First-principles data

## Ge<sub>2</sub>N<sub>2</sub>O (#36), under uniaxial strain of -1% in the [010] direction
DFT-PBEsol results
energy relative to the unstrained cell: 0.585 meV/atom
uniaxial stress, positive in tension: -1.360 GPa

## Co<sub>4</sub>CuAgAl<sub>2</sub> (#65), (001) in-plane biaxial strain of +1.5%
EAM (force field) results
energy relative to the unstrained cell: 3.496 meV/atom
mean in-plane stress, positive in tension: 2.783 GPa

## YSc2GaN4 (Cmmm), -2.4% biaxial strain in the (001) plane, other dimensions held
DFT-PBEsol results
energy relative to the unstrained cell: 20.91 meV/atom
mean in-plane stress, positive in tension: -12.38 GPa

## zircon-type lutetium orthovanadate (#141), under uniaxial strain of -1% in the [110] direction
PET-MAD-S 1.6 (machine-learned potential) results
energy relative to the unstrained cell: 0.266 meV/atom
uniaxial stress, positive in tension: -0.682 GPa

## LuSbI<sub>6</sub> (#5), (001) in-plane biaxial strain of +2%
rVV10 results
energy relative to the unstrained cell: 3.165 meV/atom
mean in-plane stress, positive in tension: 0.583 GPa

## B2 VRu, +3% equibiaxial strain in (110), other strain components zero
PET-OMat-S (machine-learned potential) results
energy relative to the unstrained cell: 34.83 meV/atom
mean in-plane stress, positive in tension: 12.82 GPa

## Mg<sub>2</sub>AgInSe<sub>4</sub> (#121), (100) in-plane biaxial strain of +0.75%
DFT-r2SCAN results
energy relative to the unstrained cell: 0.402 meV/atom
mean in-plane stress, positive in tension: 0.314 GPa

## MgCd<sub>2</sub>S<sub>3</sub> (#164), (0001) in-plane biaxial strain of -1%
DFT-r2SCAN results
energy relative to the unstrained cell: 2.103 meV/atom
mean in-plane stress, positive in tension: -1.551 GPa

## calcium zinc oxysulfide (#186), +1.5% [11-20] uniaxial strain, lateral dimensions fixed
DFT-PBEsol results
energy relative to the unstrained cell: 1.577 meV/atom
uniaxial stress, positive in tension: 1.965 GPa

## KNaTa<sub>2</sub>O<sub>6</sub> (#225), (001) in-plane biaxial strain of -4.5%
DFT-PBEsol results
energy relative to the unstrained cell: 96.97 meV/atom
mean in-plane stress, positive in tension: -30.36 GPa

## geversite (platinum diantimonide), (001) in-plane biaxial strain of -0.75%
DFT-HSE06 results
energy relative to the unstrained cell: 2.330 meV/atom
mean in-plane stress, positive in tension: -2.254 GPa

## Ga<sub>7</sub>N<sub>2</sub>P<sub>2</sub>As<sub>3</sub> (#160), (0001) in-plane biaxial strain of -0.75%
DFT-PBEsol results
energy relative to the unstrained cell: 1.183 meV/atom
mean in-plane stress, positive in tension: -1.371 GPa